Crystal  System  Theory  Remark  Si(central)–B(leaving) Wiberg index  Partial charge on the central Si from IAO population analysis [e]  IAO charge on the leaving B [e]
third transition state in the aqueous cleavage of the Si-B bond of SiF3-BH3⁻ (a cluster model of boron-doped silicon) by OH⁻  3 further explicit waters, etchant at 1 mol/L, associative path; at this point: H transfer  ωB97M-V/SMD//B3LYP-D4  continuum solvation is poor at so high a charge  0.30  1.93  -0.38
second transition state in the aqueous cleavage of the Si-B bond of SiF3-BH3⁻ (a cluster model of boron-doped silicon) by HF  3 further explicit waters, etchant at 1 mol/L, associative path; at this point: H transfer  ωB97M-V/SMD//B3LYP-D4  -  0.91  1.77  -0.67